According to r2SCAN meta-GGA, CaAlSi2 [Pnma] has a Ca 3d PDOS at EF (states/eV/Ca atom) of 0.30, an Al 3p PDOS at EF (states/eV/Al atom) of 0.19 and a Si 3p PDOS at EF (states/eV/Si atom) of 0.25.
According to r2SCAN meta-GGA, Ca3Ni2Ge8 [Cmmm] has a Ca 3d PDOS at EF (states/eV/Ca atom) of 0.20, a Ni 3d PDOS at EF (states/eV/Ni atom) of 0.38, a Ge 4s PDOS at EF (states/eV/Ge atom) of 0.057 and a Ge 4p PDOS at EF (states/eV/Ge atom) of 0.25.
At the r2SCAN meta-GGA level, SrCu2Ge2 [P4/nmm] shows a Sr 4d PDOS at EF (states/eV/Sr atom) of 0.35, a Cu 3d PDOS at EF (states/eV/Cu atom) of 0.15, a Ge 4s PDOS at EF (states/eV/Ge atom) of 0.060 and a Ge 4p PDOS at EF (states/eV/Ge atom) of 0.51.
At the r2SCAN meta-GGA level, CrP4 [Cc] shows a Cr 3d PDOS at EF (states/eV/Cr atom) of 0.78 and a P 3p PDOS at EF (states/eV/P atom) of 0.083.
According to r2SCAN meta-GGA, TiIr2Pt [P4/mmm] has a Ti 3d PDOS at EF (states/eV/Ti atom) of 0.17, an Ir 5d PDOS at EF (states/eV/Ir atom) of 0.44 and a Pt 5d PDOS at EF (states/eV/Pt atom) of 0.21.
According to r2SCAN meta-GGA, PdAl3 [Pnma] has a Pd 4d PDOS at EF (states/eV/Pd atom) of 0.099 and an Al 3p PDOS at EF (states/eV/Al atom) of 0.21.
At the r2SCAN meta-GGA level, Lu5Sn3 [P63/mcm] shows a Lu 5d PDOS at EF (states/eV/Lu atom) of 0.69, a Lu 4f PDOS at EF (states/eV/Lu atom) of 0.001, a Sn 5s PDOS at EF (states/eV/Sn atom) of 0.009 and a Sn 5p PDOS at EF (states/eV/Sn atom) of 0.084.
According to r2SCAN meta-GGA, Sc2GaC [C2/c] has a Sc 3d PDOS at EF (states/eV/Sc atom) of 0.44, a Ga 4s PDOS at EF (states/eV/Ga atom) of 0.044, a Ga 4p PDOS at EF (states/eV/Ga atom) of 0.94 and a C 2p PDOS at EF (states/eV/C atom) of 0.069.
At the r2SCAN meta-GGA level, AcRhSiN [P4/nmm] shows an Ac 6d PDOS at EF (states/eV/Ac atom) of 0.36, an Ac 5f PDOS at EF (states/eV/Ac atom) of 0.067, a Rh 4d PDOS at EF (states/eV/Rh atom) of 0.24, a Si 3p PDOS at EF (states/eV/Si atom) of 0.17 and a N 2p PDOS at EF (states/eV/N atom) of 0.14.
According to r2SCAN meta-GGA, ZrTiMnIr [F-43m] has a Zr 4d PDOS at EF (states/eV/Zr atom) of 0.17, a Ti 3d PDOS at EF (states/eV/Ti atom) of 0.21, a Mn 3d PDOS at EF (states/eV/Mn atom) of 0.24 and an Ir 5d PDOS at EF (states/eV/Ir atom) of 0.068.
According to r2SCAN meta-GGA, Nb4InB2As [P-6m2] has a Nb 4d PDOS at EF (states/eV/Nb atom) of 0.51, an In 5s PDOS at EF (states/eV/In atom) of 0.002, an In 5p PDOS at EF (states/eV/In atom) of 0.040, a B 2p PDOS at EF (states/eV/B atom) of 0.018, an As 4s PDOS at EF (states/eV/As atom) of 0.001 and an As 4p PDOS at EF (states/eV/As atom) of 0.075.
According to r2SCAN meta-GGA, ScNb2Si2 [P4/mbm] has a Sc 3d PDOS at EF (states/eV/Sc atom) of 0.35, a Nb 4d PDOS at EF (states/eV/Nb atom) of 0.69 and a Si 3p PDOS at EF (states/eV/Si atom) of 0.060.
According to r2SCAN meta-GGA, Au2Zn [I4/mmm] has an Au 5d PDOS at EF (states/eV/Au atom) of 0.066 and a Zn 3d PDOS at EF (states/eV/Zn atom) of 0.006.
At the r2SCAN meta-GGA level, ScFeB2 [Pnma] shows a Sc 3d PDOS at EF (states/eV/Sc atom) of 0.12, a Fe 3d PDOS at EF (states/eV/Fe atom) of 0.48 and a B 2p PDOS at EF (states/eV/B atom) of 0.039.
At the r2SCAN meta-GGA level, Mg2IrSi [P63/mmc] shows an Ir 5d PDOS at EF (states/eV/Ir atom) of 0.23 and a Si 3p PDOS at EF (states/eV/Si atom) of 0.27.
At the r2SCAN meta-GGA level, Ti11Co4Pt9 [P2/m] shows a Ti 3d PDOS at EF (states/eV/Ti atom) of 0.76, a Co 3d PDOS at EF (states/eV/Co atom) of 0.38 and a Pt 5d PDOS at EF (states/eV/Pt atom) of 0.22.
According to r2SCAN meta-GGA, PdAsS [Pmn21] has a Pd 4d PDOS at EF (states/eV/Pd atom) of 0.61, an As 4s PDOS at EF (states/eV/As atom) of 0.15, an As 4p PDOS at EF (states/eV/As atom) of 0.35 and a S 3p PDOS at EF (states/eV/S atom) of 0.45.
According to r2SCAN meta-GGA, Ca2CuAl4Ge2 [I4/mmm] has a Ca 3d PDOS at EF (states/eV/Ca atom) of 0.47, a Cu 3d PDOS at EF (states/eV/Cu atom) of 0.071, an Al 3p PDOS at EF (states/eV/Al atom) of 0.14, a Ge 4s PDOS at EF (states/eV/Ge atom) of 0.021 and a Ge 4p PDOS at EF (states/eV/Ge atom) of 0.23.
At the r2SCAN meta-GGA level, Sr2CuRhO6 [I4/m] shows a Sr 4d PDOS at EF (states/eV/Sr atom) of 0.031, a Cu 3d PDOS at EF (states/eV/Cu atom) of 0.33, a Rh 4d PDOS at EF (states/eV/Rh atom) of 0.72 and an O 2p PDOS at EF (states/eV/O atom) of 0.15.
According to r2SCAN meta-GGA, Sc2PtIn [P4/mmm] has a Sc 3d PDOS at EF (states/eV/Sc atom) of 0.89, a Pt 5d PDOS at EF (states/eV/Pt atom) of 0.31, an In 5s PDOS at EF (states/eV/In atom) of 0.039 and an In 5p PDOS at EF (states/eV/In atom) of 0.37.
According to r2SCAN meta-GGA, SrAgAuSn2 [I-4m2] has a Sr 4d PDOS at EF (states/eV/Sr atom) of 0.29, an Ag 4d PDOS at EF (states/eV/Ag atom) of 0.063, an Au 5d PDOS at EF (states/eV/Au atom) of 0.092, a Sn 5s PDOS at EF (states/eV/Sn atom) of 0.047 and a Sn 5p PDOS at EF (states/eV/Sn atom) of 0.41.
At the r2SCAN meta-GGA level, Ag6ScF12 [R-3] shows an Ag 4d PDOS at EF (states/eV/Ag atom) of 0.74, a Sc 3d PDOS at EF (states/eV/Sc atom) of 0.023 and a F 2p PDOS at EF (states/eV/F atom) of 0.16.
At the r²SCAN+U level, Ba2CeFeO6 [Fm-3m] shows a Ba 5d PDOS at EF (states/eV/Ba atom) of 0.004, a Ce 5d PDOS at EF (states/eV/Ce atom) of 0.037, a Ce 4f PDOS at EF (states/eV/Ce atom) of 0.28, a Fe 3d PDOS at EF (states/eV/Fe atom) of 0.37 and an O 2p PDOS at EF (states/eV/O atom) of 0.22.
According to r2SCAN meta-GGA, Mn3RhPt12 [P4/mmm] has a Mn 3d PDOS at EF (states/eV/Mn atom) of 0.18, a Rh 4d PDOS at EF (states/eV/Rh atom) of 1.46 and a Pt 5d PDOS at EF (states/eV/Pt atom) of 0.86.